First-principles data

According to scalar-relativistic MP2, an isolated neutral As–Bi atom pair (CM-frame energies, classical scattering off the repulsive wall of the lowest electronic state found) (remark: not checked against measurements) has a momentum-transport cross section for collisions at 100 eV of 5.13 Å² and a momentum-transport cross section for collisions at 300 eV of 3.32 Å². According to scalar-relativistic LDA, an isolated neutral Rh–Sb atom pair (CM-frame energies, classical scattering off the repulsive wall of the lowest electronic state found) (remark: not checked against measurements) has a momentum-transport cross section for collisions at 100 eV of 5.24 Å², a momentum-transport cross section for collisions at 300 eV of 3.44 Å², a momentum-transport cross section for collisions at 1000 eV of 1.93 Å² and a momentum-transport cross section for collisions at 3000 eV of 1.06 Å². At the scalar-relativistic PBE0 level, an isolated neutral I–Hg atom pair (CM-frame energies, classical scattering off the repulsive wall of the lowest electronic state found) (remark: not checked against measurements) shows a momentum-transport cross section for collisions at 100 eV of 5.96 Å², a momentum-transport cross section for collisions at 300 eV of 3.95 Å², a momentum-transport cross section for collisions at 1000 eV of 2.31 Å² and a momentum-transport cross section for collisions at 3000 eV of 1.29 Å². At the scalar-relativistic r2SCAN level, an isolated neutral Li–Ti atom pair (CM-frame energies, classical scattering off the repulsive wall of the lowest electronic state found) (remark: not checked against measurements) shows a momentum-transport cross section for collisions at 100 eV of 1.61 Å², a momentum-transport cross section for collisions at 300 eV of 0.752 Å², a momentum-transport cross section for collisions at 1000 eV of 0.294 Å² and a momentum-transport cross section for collisions at 3000 eV of 0.103 Å². At the scalar-relativistic CCSD(T) level, an isolated neutral B–P atom pair (CM-frame energies, classical scattering off the repulsive wall of the lowest electronic state found) (remark: not checked against measurements) shows a momentum-transport cross section for collisions at 100 eV of 1.78 Å², a momentum-transport cross section for collisions at 300 eV of 0.860 Å² and a momentum-transport cross section for collisions at 1000 eV of 0.349 Å². According to scalar-relativistic ωB97M-V, an isolated pair of neutral Ne and Ta atoms (lowest electronic state found, classical scattering by the repulsive part of the potential, by centre-of-mass energy) (remark: not checked against measurements) has a momentum-transport cross section for collisions at 100 eV of 3.28 Å², a momentum-transport cross section for collisions at 300 eV of 1.95 Å², a momentum-transport cross section for collisions at 1000 eV of 1.02 Å² and a momentum-transport cross section for collisions at 3000 eV of 0.509 Å². According to scalar-relativistic r2SCAN, an isolated pair of neutral Cl and As atoms (lowest electronic state found, classical scattering by the repulsive part of the potential, by centre-of-mass energy) (remark: not checked against measurements) has a momentum-transport cross section for collisions at 100 eV of 3.67 Å², a momentum-transport cross section for collisions at 300 eV of 2.12 Å², a momentum-transport cross section for collisions at 1000 eV of 1.06 Å² and a momentum-transport cross section for collisions at 3000 eV of 0.507 Å². According to scalar-relativistic MP2, an isolated neutral Zn–Pt atom pair (CM-frame energies, classical scattering off the repulsive wall of the lowest electronic state found) (remark: not checked against measurements) has a momentum-transport cross section for collisions at 100 eV of 4.52 Å². At the scalar-relativistic CCSD(T) level, an isolated neutral Na–Bi atom pair (CM-frame energies, classical scattering off the repulsive wall of the lowest electronic state found) (remark: not checked against measurements) shows a momentum-transport cross section for collisions at 100 eV of 4.00 Å². According to scalar-relativistic ωB97M-V, an isolated neutral Se–La atom pair (CM-frame energies, classical scattering off the repulsive wall of the lowest electronic state found) (remark: not checked against measurements) has a momentum-transport cross section for collisions at 100 eV of 5.38 Å², a momentum-transport cross section for collisions at 300 eV of 3.31 Å², a momentum-transport cross section for collisions at 1000 eV of 1.79 Å² and a momentum-transport cross section for collisions at 3000 eV of 0.942 Å². According to scalar-relativistic CCSD(T), an isolated neutral Ca–Ga atom pair (CM-frame energies, classical scattering off the repulsive wall of the lowest electronic state found) (remark: not checked against measurements) has a momentum-transport cross section for collisions at 100 eV of 3.73 Å², a momentum-transport cross section for collisions at 300 eV of 2.12 Å², a momentum-transport cross section for collisions at 1000 eV of 1.06 Å² and a momentum-transport cross section for collisions at 3000 eV of 0.532 Å². According to scalar-relativistic Hartree-Fock, an isolated neutral Li–Tl atom pair (CM-frame energies, classical scattering off the repulsive wall of the lowest electronic state found) (remark: not checked against measurements) has a momentum-transport cross section for collisions at 100 eV of 2.43 Å², a momentum-transport cross section for collisions at 300 eV of 1.28 Å², a momentum-transport cross section for collisions at 1000 eV of 0.564 Å² and a momentum-transport cross section for collisions at 3000 eV of 0.237 Å². At the scalar-relativistic ωB97M-V level, an isolated neutral Be–O atom pair (CM-frame energies, classical scattering off the repulsive wall of the lowest electronic state found) (remark: not checked against measurements) shows a momentum-transport cross section for collisions at 100 eV of 1.08 Å², a momentum-transport cross section for collisions at 300 eV of 0.460 Å², a momentum-transport cross section for collisions at 1000 eV of 0.160 Å² and a momentum-transport cross section for collisions at 3000 eV of 0.0495 Å². According to scalar-relativistic PBE0, an isolated neutral Ca–V atom pair (CM-frame energies, classical scattering off the repulsive wall of the lowest electronic state found) (remark: not checked against measurements) has a momentum-transport cross section for collisions at 100 eV of 3.24 Å², a momentum-transport cross section for collisions at 300 eV of 1.88 Å², a momentum-transport cross section for collisions at 1000 eV of 0.965 Å² and a momentum-transport cross section for collisions at 3000 eV of 0.450 Å². According to scalar-relativistic CCSD(T), an isolated neutral Mn–Cu atom pair (CM-frame energies, classical scattering off the repulsive wall of the lowest electronic state found) (remark: not checked against measurements; less sure, as one determinant describes the pair poorly) has a momentum-transport cross section for collisions at 100 eV of 3.30 Å², a momentum-transport cross section for collisions at 300 eV of 1.99 Å², a momentum-transport cross section for collisions at 1000 eV of 1.06 Å² and a momentum-transport cross section for collisions at 3000 eV of 0.560 Å². According to scalar-relativistic CCSD(T), an isolated pair of neutral F and W atoms (lowest electronic state found, classical scattering by the repulsive part of the potential, by centre-of-mass energy) (remark: not checked against measurements) has a momentum-transport cross section for collisions at 100 eV of 2.90 Å², a momentum-transport cross section for collisions at 300 eV of 1.81 Å², a momentum-transport cross section for collisions at 1000 eV of 0.970 Å² and a momentum-transport cross section for collisions at 3000 eV of 0.479 Å². According to scalar-relativistic r2SCAN, an isolated neutral Ca–Co atom pair (CM-frame energies, classical scattering off the repulsive wall of the lowest electronic state found) (remark: not checked against measurements) has a momentum-transport cross section for collisions at 100 eV of 2.92 Å², a momentum-transport cross section for collisions at 300 eV of 1.80 Å², a momentum-transport cross section for collisions at 1000 eV of 0.986 Å² and a momentum-transport cross section for collisions at 3000 eV of 0.483 Å². At the scalar-relativistic r2SCAN level, an isolated neutral O–Pt atom pair (CM-frame energies, classical scattering off the repulsive wall of the lowest electronic state found) (remark: not checked against measurements) shows a momentum-transport cross section for collisions at 100 eV of 2.85 Å², a momentum-transport cross section for collisions at 300 eV of 1.79 Å², a momentum-transport cross section for collisions at 1000 eV of 0.955 Å² and a momentum-transport cross section for collisions at 3000 eV of 0.466 Å². According to scalar-relativistic CCSD(T), an isolated pair of neutral Kr and Rh atoms (lowest electronic state found, classical scattering by the repulsive part of the potential, by centre-of-mass energy) (remark: not checked against measurements; a point of its curve is missing; less sure, as one determinant describes the pair poorly) has a momentum-transport cross section for collisions at 100 eV of 4.64 Å², a momentum-transport cross section for collisions at 300 eV of 3.00 Å² and a momentum-transport cross section for collisions at 1000 eV of 1.67 Å². At the scalar-relativistic ωB97M-V level, an isolated pair of neutral O and Cl atoms (lowest electronic state found, classical scattering by the repulsive part of the potential, by centre-of-mass energy) (remark: not checked against measurements) shows a momentum-transport cross section for collisions at 100 eV of 2.01 Å², a momentum-transport cross section for collisions at 300 eV of 1.20 Å², a momentum-transport cross section for collisions at 1000 eV of 0.506 Å² and a momentum-transport cross section for collisions at 3000 eV of 0.200 Å². At the scalar-relativistic LDA level, an isolated neutral Ru–Pd atom pair (CM-frame energies, classical scattering off the repulsive wall of the lowest electronic state found) (remark: not checked against measurements) shows a momentum-transport cross section for collisions at 100 eV of 4.58 Å², a momentum-transport cross section for collisions at 300 eV of 3.05 Å², a momentum-transport cross section for collisions at 1000 eV of 1.80 Å² and a momentum-transport cross section for collisions at 3000 eV of 0.990 Å². According to scalar-relativistic ωB97M-V, an isolated pair of neutral Ru and Ba atoms (lowest electronic state found, classical scattering by the repulsive part of the potential, by centre-of-mass energy) (remark: not checked against measurements) has a momentum-transport cross section for collisions at 100 eV of 5.16 Å², a momentum-transport cross section for collisions at 300 eV of 3.48 Å², a momentum-transport cross section for collisions at 1000 eV of 1.99 Å² and a momentum-transport cross section for collisions at 3000 eV of 1.08 Å². According to scalar-relativistic MP2, an isolated neutral Nb–Tl atom pair (CM-frame energies, classical scattering off the repulsive wall of the lowest electronic state found) (remark: not checked against measurements) has a momentum-transport cross section for collisions at 100 eV of 5.62 Å². According to scalar-relativistic MP2, an isolated neutral He–Ca atom pair (CM-frame energies, classical scattering off the repulsive wall of the lowest electronic state found) (remark: not checked against measurements) has a momentum-transport cross section for collisions at 100 eV of 1.32 Å², a momentum-transport cross section for collisions at 300 eV of 0.587 Å², a momentum-transport cross section for collisions at 1000 eV of 0.207 Å² and a momentum-transport cross section for collisions at 3000 eV of 0.0619 Å².